{"formula": "cubic platinum dialuminide", "sg": "Fm-3m", "case": "fluorite phase, relaxed tensile test along [100], constant confining pressure of 8 GPa, σ and ε referenced to the hydrostatically compressed crystal", "xc": "r2SCAN", "remark": "past the first instability in r2SCAN", "transverse strain (along [010], at 10% tensile strain) [%]": -3.9, "transverse strain (along [010], at 12.5% tensile strain) [%]": -4.9, "transverse strain (along [010], at 15% tensile strain) [%]": -5.8, "transverse strain (along [010], at 17.5% tensile strain) [%]": -6.6, "transverse strain (along [010], at 20% tensile strain) [%]": -7.4, "transverse strain (along [010], at 22.5% tensile strain) [%]": -8.1}
{"formula": "molybdenum", "sg": "Im-3m", "case": "ordered alloy with Ca substituting for 1 of 16 Mo atoms, neutral Mo₁₅Ca supercell, space group Pm-3m, uniaxial tension along [100], transverse stresses relaxed", "xc": "r2SCAN", "transverse strain (along [010], at 15% tensile strain) [%]": -4.0}
{"formula": "cubic carborundum", "sg": "F-43m", "case": "tensile axis [100], superimposed isotropic tension held at 2 GPa, remaining stresses relaxed, with the hydrostatically expanded crystal as the stress and strain reference", "xc": "r2SCAN", "transverse strain (perpendicular to the load and to [010], at 1% tensile strain) [%]": -0.2, "transverse strain (perpendicular to the load and to [010], at 2.5% tensile strain) [%]": -0.5, "transverse strain (perpendicular to the load and to [010], at 5% tensile strain) [%]": -1.0, "transverse strain (perpendicular to the load and to [010], at 7.5% tensile strain) [%]": -1.4, "transverse strain (perpendicular to the load and to [010], at 10% tensile strain) [%]": -1.7, "transverse strain (perpendicular to the load and to [010], at 12.5% tensile strain) [%]": -1.9}